At the HSE06 on r²SCAN geometries level, an O atom (bonded to 1 In, 1 Ga and 1 Zn at 1.80 to 2.17 Å) (the lower in coupling of 2 such) in amorphous InGaZnO4 of low density (5.24 g/cm³) (defect-free, quenched sample 6) (remark: such values missed their lab check; a learned potential made the glass; the sign means little, as η is near 1) shows a C_Q(¹⁷O) of 4.43 MHz.